First-principles data

At the r2SCAN level, RbMo3S3 (P63/m) shows an absorption cross section per unit volume of a small sphere in water from 400 to 700 nm of 4.9 μm²/μm³ and an absorption cross section per unit volume of a small sphere in water from 700 to 1350 nm of 0.89 μm²/μm³.